At the transition-state theory on r2SCAN+rVV10 level, RuO4 adsorbed on a full inhibitor layer of methanesulfonic acid (bound by MeSO3H → CH3SO3* + ½ H2; 5.4 per nm²) on clean Cu(111) surface (1.48 nm² periodic slab model) (remark: not checked against measurements; the adsorbed precursor has a lower state, perhaps behind a barrier; the adsorbed precursor is ionized, so this holds only at about one per cell; the inhibitors move aside, over an unknown barrier; the reference layer relaxed to a lower form; with estimated vibrations) shows an Ea(molecular desorption, 250 °C) in the Arrhenius rate law of 0.65 eV, a log10 of the pre-exponential for desorption of the adsorbed molecule without reaction, in s⁻¹, at 250 °C of 15.4, a log10 of the rate coefficient for molecular desorption in s⁻¹ at 150 °C of 7.6, a log10 of the rate coefficient for molecular desorption in s⁻¹ at 250 °C of 9.1 and a log10 of the rate coefficient for molecular desorption in s⁻¹ at 350 °C of 10.1.

According to (RPA+rSE)@PBEsol//r2SCAN+rVV10, the reaction HF(g) → HF(surface, split or whole) on HF/AlN(10-10) (6.5 molecules nm⁻² adsorbed on the clean surface) (in-plane supercell area: 0.93 nm2) (remark: not checked against measurements) has a mean ΔE_rxn from zero up to this coverage of -3.56 eV.

At the ωB97X-D3(BJ) level, the gas-phase reaction Hf(CH3)2Cp2 + cyclo[NHSiH2NHSiH2] → Hf(cyclo[NSiH2NHSiH2])(CH3)Cp2 + CH4 (second reactant: a molecular model of a silazane ring of two Si; surface modeled: silicon nitride) (remark: a structure keeps a stray imaginary mode) shows a molar reaction entropy ΔrS at T = 298 K and p = 1 bar of -36.5 J/(mol K) and a change in zero-point energy on reaction of 2.7 kJ/mol.

According to PBE0-D3(BJ)//ωB97X-D3(BJ), the gas-phase ion-pair formation e⁻ + C3H8 → iPr⁺ + H⁻ + e⁻ (parent molecule: propane) (remark: not checked against measurements) has a thermodynamic threshold (T = 0 K) of 10.75 eV.

According to rev-vdW-DF2, cleavage of bromine from surface-bound SiBr3Cl, with SiBr2Cl and Br both staying adsorbed, on tetragonal WSi2(112) terminated by silicon (remark: this method missed its lab check) has a forward activation barrier from the adsorbed reactant of 0.34 eV and an energy of the activated complex relative to the reactant in the gas phase of -0.18 eV.

According to CCSD(T)//ωB97X-D3(BJ), the gas-phase dissociation IrCp → Ir + Cp (remark: not checked against measurements; includes a large, rough spin-orbit shift) has a BDE at 0 K of 3.03 eV.

According to B2GP-PLYP-D3(BJ)//ωB97X-D3(BJ), gaseous Nb(NtBu) (name: (tert-butylimido)niobium) (remark: not checked against measurements; spin-contaminated) has a vertical ionisation energy (VIE) of 6.43 eV, a vertical first electron affinity of 0.72 eV, an adiabatic electron affinity (AEA) of 0.77 eV and a vertical electron detachment energy of the anion of 0.77 eV.

At the scalar-relativistic r2SCAN level, an isolated neutral S–Bi atom pair (lowest-energy electronic solution found, interaction potential in units of the bare nucleus–nucleus Coulomb energy) (remark: not checked against measurements) shows a screening function φ(0.7 Å) of 0.0242, a screening function φ(0.8 Å) of 0.0169 and a screening function φ(0.9 Å) of 0.0120.

According to scalar-relativistic r2SCAN, an isolated pair of neutral Mn and Nb atoms (lowest electronic state found, spin-unrestricted) has a number of unpaired electrons (nα − nβ) at r = 0.25 Å of 0.00, a number of unpaired electrons (nα − nβ) at r = 0.3 Å of 2, a number of unpaired electrons (nα − nβ) at r = 0.35 Å of 2, a number of unpaired electrons (nα − nβ) at r = 0.4 Å of 2, a number of unpaired electrons (nα − nβ) at r = 0.45 Å of 2 and a number of unpaired electrons (nα − nβ) at r = 0.5 Å of 2.

According to DFT (PBEsol), Mg2Cu3Si (P63/mmc) (remark: not checked against measurements) has a λep of 0.190, an a-axis transport EPC constant of 0.188, a transport EPC constant λtr (c axis) of 0.176 and an ω_log of 23.3 meV.

At the r2SCAN+rVV10//rev-vdW-DF2 level, the conversion of adsorbed CH3C(CH)C(CH2)CH3 and adsorbed oxygen into adsorbed CH3C(CH)C(CH)CH3 and adsorbed OH on Ru(10-11) (remark: not checked against measurements) shows a surface reaction energy ΔE, each adsorbate in its own cell of -0.05 eV.

At the r2SCAN+rVV10 level, La-substituted wurtzite Al0.67Sc0.33N (8.33% cation-site substitution) ((0001) film, in-plane biaxial strain +3%, a single quasi-random Al28Sc16La4N48 configuration) (remark: not checked against measurements) shows an a lattice parameter of 3.429 Å and a unit-cell dimension along the c axis of 4.906 Å.

At the rev-vdW-DF2 level, a single Cu adatom on θ-TaN(0001), with a full layer of NH in the places of the next N (remark: the same calculation in r2SCAN+rVV10 missed its lab check on barriers; an idealized termination) shows a lowest hopping diffusion barrier of 0.336 eV.

According to CCSD(T)//ωB97X-D3(BJ), the gas-phase dissociative electron attachment e⁻ + CH2CHO → CH2=C=O⁻ + H (parent molecule: vinoxy radical) (remark: not checked against measurements) has a thermodynamic threshold (T = 0 K) of 1.84 eV.

According to DFT (PBEsol), a single Cu adatom on Ti(0001) (unreacted with the surface) (remark: the same calculation in r2SCAN+rVV10 missed its lab check; the program warned about an electronic state; the slab's magnetism may be an artefact) has an energy gain on adsorption of an isolated atom, E(slab) + E(free atom) − E(adatom/slab) of 3.88 eV.

At the r2SCAN+rVV10//rev-vdW-DF2 level, the elementary step CH3OH* → CH3O* + H* on Br-covered Mo(110) with 6.2 preadsorbed Br atoms per nm² (periodic surface cell of 1.12 square nanometres) (remark: the same calculation in rev-vdW-DF2 missed its lab check on clean surfaces' barriers; any barrier to entering the layer is left out) shows an energy of the activated complex relative to the reactant in the gas phase of -0.47 eV.